DFT results

We ran DFT (LDA) on Ca3I3P (Pm-3m) and found that its directionally averaged hole effective mass (harmonic mean) is 0.354 m0.

When TaMo3N4 (P2/m) is calculated with revTPSS, the mean density of states in a window of roughly ±0.2 eV centred on EF is 0.480 states/eV per atom.

We ran MACE-MPA-0 (machine-learned potential) on Zr3C2 (P63/mmc) (remark: without LO-TO splitting) and found that its top zone-centre optical mode is 574 cm-1.

When AgCu2Ni (R-3m) is calculated with EAM (force field), the bulk modulus is 115 GPa.

We ran DFT-PBEsol on RbAgS (P4/nmm) and found that its electron band mass is 0.18 m0.

When AlSc4N5 (R-3m) is calculated with PET-OMAD-S (machine-learned potential), the bulk modulus is 208 GPa.

When Ge2NbSi2Ti (F222) is calculated with DFT-r2SCAN, the density is 6.258 g/cm3, the nearest-neighbor distance averaged over all atoms is 2.579 angstrom, the lattice constant a is 4.907 angstrom, the unit-cell parameter b is 8.507 angstrom, the lattice constant c is 8.701 angstrom and the average nearest-neighbor distance at the 10-coordinate Nb site is 2.752 angstrom.

We ran MEAM (force field) on CoFeMn (I4mm) (uniaxial [100] strain of +1%) and found that its average volume per atom is 12 Å^3/atom.

When a freestanding sheet of GaNbS4 is calculated with DFT-PBE, the mean density of states in a window of roughly ±0.2 eV centred on EF is 0.574 states/eV per atom.

Experimentally, SnSe2 (P-3m1) has a band gap of 1.03 eV. We ran MS2 on 1T-SnSe2 (P-3m1) and found that its theoretical band-gap energy is 0.7 eV.

We ran DFT-PBEsol on CaMgS2 (R-3m) (constrained to the SrMgS2 lattice) and found that its softest optical mode frequency at q = 0 (negative if unstable) is 137.4 cm-1.

We ran SCAN on CsCl-type CaPd (Pm-3m) and found that its Poisson's ratio νH in the Hill approximation is 0.386, its aggregate compressional wave velocity VP is 4.079 km s⁻¹, its polycrystalline shear wave velocity is 1.759 km s⁻¹ and its Debye temperature derived from elastic moduli is 213.2 K.

We ran r2SCAN+rVV10 on Ge2SbTe5V (P3m1) and found that its magnetic moment per atom is 0.2 Bohr magnetons per atom.

When CNb2Si (Pmmn) (under 6 GPa pressure) is calculated with DFT-PBE, the average volume per atom is 14 Å^3/atom.

When zinc-blende aluminium phosphide ((001) plane strained biaxially by +1.6%, remaining dimensions unchanged) is calculated with DFT-PBE, the directionally averaged hole effective mass (harmonic mean) is 0.414 m0, the strain energy per atom is 5.913 meV atom⁻¹ and the mean in-plane stress (negative in compression) is 2.800 GPa.

We ran DFT (LDA) on MoReS8Sn2 (P3m1) (-3% equibiaxial strain in (0001)) and found that its mean density of states in a window of roughly ±0.4 eV centred on EF is 0.314 states/eV per atom.